DFT results

Sr2ZrPbO6 (space group P4/mmm) (on the lattice of Sr2ZrRuO6) was studied in PBE, where its mean distance to the nearest neighbour equals 2.195 Å and its mean distance from the Pb site to its 6 nearest neighbours equals 2.050 Å. Within PBEsol, cubic LaAlO3 (space group Pm-3m) (+3% uniaxial strain along [110], other dimensions held) is found to have a mean distance to the nearest neighbour of 2.053 Å, a shortest distance from La to its first shell of neighbours of 2.667 Å and a longest distance from La to its first shell of neighbours of 2.747 Å. Within rev-vdW-DF2, PdPtSe₄ (space group P2/m) (lattice parameters set to PtPdTe₄ values) is found to have a mean distance to the nearest neighbour of 2.596 Å and a mean distance from the Se site to its 3 nearest neighbours of 2.630 Å. Cd4Zn2S3Se3 (space group P3m1) (+1.5% biaxial strain in the (0001) plane, other dimensions held) was studied in PBE, where its mean distance to the nearest neighbour equals 2.545 Å, its shortest distance from S to its first shell of neighbours equals 2.369 Å and its longest distance from S to its first shell of neighbours equals 2.591 Å. Co2NiSi6 (space group P-3m1) (-1.5% biaxial strain in the (0001) plane, other dimensions held) was studied in PBEsol, where its mean distance to the nearest neighbour equals 2.268 Å, its shortest distance from Ni to its first shell of neighbours equals 2.290 Å and its longest distance from Ni to its first shell of neighbours equals 2.347 Å. A freestanding sheet of GeSb₂STe₃ (uniaxial strain εyy = -1.5%, y in-plane and ⊥ shortest lattice vector) was studied in r²SCAN, where its mean distance to the nearest neighbour equals 2.835 Å, its height between the outermost atoms equals 10.98 Å and its transverse strain in the plane equals 0.695 %. Within PBEsol, CoPdNi2Si2Ge2 (space group Pm) (on the lattice of PtPdNi2Si2Ge2) is found to have a mean distance to the nearest neighbour of 2.349 Å and a mean distance from the Co site to its 10 nearest neighbours of 2.564 Å. HfZrVN3 (space group P3m1) (on the lattice of HfZrTiN3) was studied in PBE, where its mean distance to the nearest neighbour equals 2.209 Å and its mean distance from the V site to its 6 nearest neighbours equals 2.176 Å. Within PBEsol, a freestanding sheet of GeSSe (-2% in-plane biaxial strain) is found to have a mean distance to the nearest neighbour of 2.442 Å, a height between the outermost atoms of 2.944 Å, a shortest distance from Ge to its first shell of neighbours of 2.407 Å and a longest distance from Ge to its first shell of neighbours of 2.511 Å. half-Heusler BiPtY (+2% axial strain along [111] at fixed cross-section) was studied in PBE, where its mean distance to the nearest neighbour equals 2.931 Å, its shortest distance from Y to its first shell of neighbours equals 2.931 Å and its longest distance from Y to its first shell of neighbours equals 2.968 Å. Within PBE, a freestanding sheet of MoS₂ (+1.2% in-plane biaxial strain) is found to have a mean distance to the nearest neighbour of 2.421 Å, a height between the outermost atoms of 3.101 Å, a shortest distance from S to its first shell of neighbours of 2.421 Å and a longest distance from S to its first shell of neighbours of 2.421 Å. Within PBE, Ni₄CoSi₁₀ (space group C2/m) (+3% axial strain along [010] at fixed cross-section) is found to have a mean distance to the nearest neighbour of 2.344 Å, a shortest distance from Si to its first shell of neighbours of 2.325 Å and a longest distance from Si to its first shell of neighbours of 2.750 Å. Within r²SCAN, MoW₂GeSi₅ (space group Cm) (+3% biaxial (100) strain at constant perpendicular cell length) is found to have a mean distance to the nearest neighbour of 2.604 Å, a shortest distance from Mo to its first shell of neighbours of 2.590 Å and a longest distance from Mo to its first shell of neighbours of 2.711 Å. Ca2CuO2Cl2 (space group I4/mmm) (+3.6% shear strain between [110] and [001]) was studied in PBEsol, where its mean distance to the nearest neighbour equals 2.302 Å, its shortest distance from Ca to its first shell of neighbours equals 2.452 Å and its longest distance from Ca to its first shell of neighbours equals 2.487 Å. ordered MgS₀.₂₅Se₀.₇₅ (space group Pm) (-3.6% axial strain along [001] at fixed cross-section) was studied in PBEsol, where its mean distance to the nearest neighbour equals 2.478 Å, its shortest distance from Se to its first shell of neighbours equals 2.519 Å and its longest distance from Se to its first shell of neighbours equals 2.555 Å. Al2PAs (space group Cm) (on the lattice of Ga2PAs) was studied in PBE, where its mean distance to the nearest neighbour equals 2.412 Å and its mean distance from the Al site to its 4 nearest neighbours equals 2.436 Å. Ni₂RuSi₆ (space group P3̄m1) (+2.4% biaxial (0001) strain at constant perpendicular cell length) was studied in PBEsol, where its mean distance to the nearest neighbour equals 2.380 Å, its shortest distance from Si to its first shell of neighbours equals 2.341 Å and its longest distance from Si to its first shell of neighbours equals 2.850 Å. Within PBE, WSb₂ (space group Fdd2) (lattice parameters set to CrSb₂ values) is found to have a mean distance to the nearest neighbour of 2.684 Å and a mean distance from the W site to its 6 nearest neighbours of 2.692 Å. Within PBE+D3(BJ), BiAsSb₆Se₁₂ (space group Pm) (+1% biaxial (001) strain at constant perpendicular cell length) is found to have a mean distance to the nearest neighbour of 2.798 Å, a shortest distance from Bi to its first shell of neighbours of 2.908 Å and a longest distance from Bi to its first shell of neighbours of 2.979 Å. ZrMg2 (space group Fd-3m) (on the lattice of CeMg2) was studied in PBEsol, where its mean distance to the nearest neighbour equals 3.177 Å and its mean distance from the Zr site to its 16 nearest neighbours equals 3.562 Å. Within rVV10, ZnPbSe₂ (space group P3m1) (lattice parameters set to PbZnS₂ values) is found to have a mean distance to the nearest neighbour of 2.514 Å and a mean distance from the Se site to its first shell of neighbours of 2.581 Å. Within PBE+D3(BJ), MoVS2Se2 (space group P3m1) (+3% biaxial strain in the (0001) plane, other dimensions held) is found to have a mean distance to the nearest neighbour of 2.441 Å, a shortest distance from S to its first shell of neighbours of 2.368 Å and a longest distance from S to its first shell of neighbours of 2.426 Å. Ga₃PAs₂ (space group P3m1) (sheared by +2.25% between the [11̄00] and [0001] axes) was studied in PBEsol, where its mean distance to the nearest neighbour equals 2.395 Å, its shortest distance from Ga to its first shell of neighbours equals 2.355 Å and its longest distance from Ga to its first shell of neighbours equals 2.450 Å. Within PBEsol, a freestanding sheet of CoFeO₄ (+3% in-plane biaxial strain) is found to have a mean distance to the nearest neighbour of 1.871 Å, a height between the outermost atoms of 1.817 Å and a longest distance from O to its first shell of neighbours of 1.886 Å. Sn₄Pd (space group Ccce) (-2.25% biaxial (100) strain at constant perpendicular cell length) was studied in PBE, where its mean distance to the nearest neighbour equals 2.787 Å, its shortest distance from Pd to its first shell of neighbours equals 2.787 Å and its longest distance from Pd to its first shell of neighbours equals 2.823 Å. scheelite NbLaO₄ (sheared by +3% between the [110] and [001] axes) was studied in PBE, where its mean distance to the nearest neighbour equals 1.978 Å, its shortest distance from Nb to its first shell of neighbours equals 1.873 Å and its longest distance from Nb to its first shell of neighbours equals 1.877 Å. Within PBEsol, ordered CuIn₀.₅Ga₀.₅O₂ (space group P3̄m1) (+2.4% axial strain along [11̄00] at fixed cross-section) is found to have a mean distance to the nearest neighbour of 1.906 Å, a shortest distance from O to its first shell of neighbours of 1.840 Å and a longest distance from O to its first shell of neighbours of 2.094 Å. Mo₃ZrS₈ (space group Pmm2) (+2.4% biaxial (010) strain at constant perpendicular cell length) was studied in PBE+D3(BJ), where its mean distance to the nearest neighbour equals 2.440 Å, its shortest distance from Zr to its first shell of neighbours equals 2.509 Å and its longest distance from Zr to its first shell of neighbours equals 2.583 Å. zinc-blende ZnS (space group F4̄3m) (+2.4% biaxial (001) strain at constant perpendicular cell length) was studied in PBEsol, where its mean distance to the nearest neighbour equals 2.358 Å, its shortest distance from S to its first shell of neighbours equals 2.358 Å and its longest distance from S to its first shell of neighbours equals 2.358 Å. Ba₃N (space group P6₃/mcm) (+1% axial strain along [0001] at fixed cross-section) was studied in PBE, where its mean distance to the nearest neighbour equals 2.745 Å, its shortest distance from Ba to its first shell of neighbours equals 2.745 Å and its longest distance from Ba to its first shell of neighbours equals 2.745 Å. Within PBEsol, ReMoO6 (space group P4/mmm) (+2% biaxial strain in the (001) plane, other dimensions held) is found to have a mean distance to the nearest neighbour of 1.901 Å, a shortest distance from Mo to its first shell of neighbours of 1.917 Å and a longest distance from Mo to its first shell of neighbours of 1.926 Å. Within PBE+D3(BJ), Mo₂WS₆ (space group P3m1) (+2% axial strain along [112̄0] at fixed cross-section) is found to have a mean distance to the nearest neighbour of 2.400 Å, a shortest distance from W to its first shell of neighbours of 2.404 Å and a longest distance from W to its first shell of neighbours of 2.418 Å.